crystal & space group & method & remark & result \\
\hline
Ru3IrO8 & Pmmm & GFN1-xTB (tight binding) & - & Voigt–Reuss–Hill shear modulus 67.90 GPa; E_VRH 179.9 GPa; Poisson's ratio (Hill) 0.325 \\
ordered Ba2Hg0.5Cd0.5Sn & R-3m & DFT-PBE & doubtful & Voigt–Reuss–Hill shear modulus 16.01 GPa; E_VRH 39.55 GPa; elastic constant C11 47.35 GPa; elastic constant C12 14.41 GPa; elastic constant C13 12.75 GPa; elastic constant C33 49.49 GPa \\